Simulation summary

| Formula | Symmetry | System | Theory | Remark | Result |
|---|---|---|---|---|---|
| Ag8CuNi | Cmmm | - | HISS | - | DOS near EF (about ±0.2 eV) 0.224 states/eV per atom |
| Sc4PdNi2Cu | R-3m | +1% biaxial strain in the (10-10) plane, other dimensions held | optB86b-vdW | - | DOS near EF (about ±0.2 eV) 0.692 states/eV per atom |
| Sr2SnPbSi | Pm | +2.4% biaxial strain in the (010) plane | optB88-vdW | - | DOS near EF (about ±0.2 eV) 0.549 states/eV per atom; strain energy per atom 7.028 meV per atom; mean in-plane stress (negative in compression) 1.328 GPa |
| tetragonal CeAgO | P4/nmm | - | GGA-PBEsol | - | DOS near EF (about ±0.2 eV) 2.311 states/eV per atom; degree of spin polarisation around EF 79.12 %; Hill-averaged shear modulus GH 32.48 GPa; E_VRH 84.89 GPa; stiffness matrix element C11 128.1 GPa; stiffness matrix element C12 44.99 GPa |
| tetragonal ScTiAg | P4/nmm | - | r²SCAN | - | DOS near EF (about ±0.2 eV) 0.983 states/eV per atom; orientationally averaged unscreened plasma frequency 3.842 eV; ab-plane unscreened plasma frequency 4.263 eV; intraband plasma energy for polarisation parallel to the c axis 2.818 eV; product of resistivity and electron mean free path, averaged over directions 11.97 10⁻¹⁶ Ω m²; basal-plane ρλ 9.606 10⁻¹⁶ Ω m² |
| tetragonal Ba₂VS₂Se₂ | I4/mmm | keeping the Ba₂TaS₂Se₂ lattice | HSE | - | DOS near EF (about ±0.2 eV) 0.269 states/eV per atom; degree of spin polarisation around EF 98.87 %; largest on-site spin moment 1.680 μB |
| CoPt2Si6 | P-3m1 | - | GGA-PBEsol | - | DOS near EF (about ±0.2 eV) 0.181 states/eV per atom |
| hexagonal Lu₄C₂SbAs | P-6m2 | - | HSE | - | DOS near EF (about ±0.2 eV) 0.215 states/eV per atom |
| monoclinic TiPt₂Se₅Te | Cm | pressure: 6 GPa | DFT-LDA | - | DOS near EF (about ±0.2 eV) 0.216 states/eV per atom |
| rhombohedral Zn₅S₃Se₂ | R-3m | - | WC | - | DOS near EF (about ±0.2 eV) 0.157 states/eV per atom |
| orthorhombic PdSnSb₂ | Cmmm | - | mBEEF | - | DOS near EF (about ±0.2 eV) 0.526 states/eV per atom; mean Fermi velocity ⟨vF⟩ 7.908 10⁵ m/s |
| Ru7Ir | Fmm2 | - | TM | - | DOS near EF (about ±0.2 eV) 0.785 states/eV per atom |
| cubic MgAgSn | F-43m | - | GGA-PBEsol | - | DOS near EF (about ±0.2 eV) 0.354 states/eV per atom; mean Fermi velocity ⟨vF⟩ 9.947 10⁵ m/s; Hill-averaged shear modulus GH 24.41 GPa; E_VRH 64.99 GPa; stiffness matrix element C11 88.73 GPa; stiffness matrix element C12 51.84 GPa |
| FeNi2Te4 | C2/m | +2% biaxial strain in the (001) plane | DFT-LDA | - | DOS near EF (about ±0.2 eV) 0.865 states/eV per atom |
| trigonal AuSnSb | P3m1 | - | HSE | - | DOS near EF (about ±0.2 eV) 0.384 states/eV per atom; mean Fermi velocity ⟨vF⟩ 12.57 10⁵ m/s |
| PtNi5 | P-6m2 | -0.75% biaxial strain in the (0001) plane | DFT-LDA | - | DOS near EF (about ±0.2 eV) 1.986 states/eV per atom; degree of spin polarisation around EF -79.52 %; largest on-site spin moment 0.633 μB; strain energy per atom 1.773 meV per atom; mean in-plane stress (negative in compression) -3.225 GPa |
| orthorhombic Ir₂Ni | Immm | - | BEEF-vdW | - | DOS near EF (about ±0.2 eV) 1.230 states/eV per atom; mean Fermi velocity ⟨vF⟩ 3.324 10⁵ m/s |
| tetragonal IrNiCu | I4mm | - | GGA-PBEsol | - | DOS near EF (about ±0.2 eV) 1.306 states/eV per atom; mean Fermi velocity ⟨vF⟩ 2.619 10⁵ m/s; Hill-averaged shear modulus GH 99.22 GPa; E_VRH 262.0 GPa; stiffness matrix element C11 400.6 GPa; stiffness matrix element C12 165.5 GPa |
| L12 Ni₃Ge | - | (111)-plane biaxial strain: -4.5% | LDA+SOC | doubtful: the average over energy may be far from the value at the Fermi level itself, and can even change the other way | DOS near EF (about ±0.2 eV) 0.522 states/eV per atom |
| TiTaMo2 | Pmmm | - | r²SCAN | - | DOS near EF (about ±0.2 eV) 1.121 states/eV per atom; mean Fermi velocity ⟨vF⟩ 4.754 10⁵ m/s; orientationally averaged unscreened plasma frequency 7.425 eV; product of resistivity and electron mean free path, averaged over directions 5.180 10⁻¹⁶ Ω m² |
| Rh2Ni4In2BC | I4/mmm | - | optB88-vdW | - | DOS near EF (about ±0.2 eV) 0.701 states/eV per atom |
| orthorhombic Rh₂CuAl₃ | Cmmm | - | DFT-LDA | - | DOS near EF (about ±0.2 eV) 0.417 states/eV per atom |
| tetragonal HgHf₂Ti | P4/mmm | - | r2SCAN+SOC | doubtful | DOS near EF (about ±0.2 eV) 0.974 states/eV per atom |
| orthorhombic Ti₄N | Cmmm | - | HSE | - | DOS near EF (about ±0.2 eV) 0.326 states/eV per atom |